α-cristobalite SiO2(101) with 4.9 single silanols per nm², recoil ejection of O from the surface, kick along the outward normal to the O atom, which has 2 O-Si bonds to the surface and lies 1.50 Å below the highest atom, 1.63 nm² cell at 0 K, one trajectory after a recoil of 12.07 eV by r2SCAN molecular dynamics → restoring force F acting on the recoiling O atom at 4.57 fs 6.06 eV/Å, restoring force F acting on the recoiling O atom at 9.87 fs 7.76 eV/Å, restoring force F acting on the recoiling O atom at 15.67 fs 5.29 eV/Å, restoring force F acting on the recoiling O atom at 26.07 fs 1.79 eV/Å, restoring force F acting on the recoiling O atom at 38.07 fs 1.21 eV/Å, restoring force F acting on the recoiling O atom at 53.07 fs 0.69 eV/Å
amorphous InGaZnO4 of low density (5.24 g/cm³), O atom (bonded to 2 In and 2 Zn; 3.85 Å from the defect) at an O vacancy holding one H (charge -1; as H on metal; the missing O was bonded to 1 Ga and 2 Zn; nearest metals Zn at 1.6 Å, Ga at 1.7 Å, Zn at 2.1 Å, Zn at 2.8 Å and Zn at 3.7 Å) by r2SCAN meta-GGA (remark: such values missed their lab check; a learned potential made the glass; it may ionize in a larger cell; metals trap two of the electrons, and in HSE06 such forms are almost never as stable as charge +1; the sign means little, as η is near 1) → ¹⁷O C_Q 1.42 MHz, electric field gradient asymmetry parameter 0.97